We ran DFT-PBE on CsReO4 (space group I41/a) (no spin) and found that its mass density is 4.60 g/cm3 and its cohesive energy is 5.47 eV per atom. Experimentally, CsReO4 (orthorhombic H0_4, Pnma) has a density of 4.99 g/cm³.

When tetragonal HfCrGe (space group #139) is calculated with DFT-r2SCAN, the mass density is 9.98 g/cm3, the decomposition energy ΔE$_d$ (compound minus competing phases) is -62 meV per atom, the cohesive energy is 5.10 eV per atom and the total density of states (TDOS) at E$_F$ is 0.39 per eV per atom.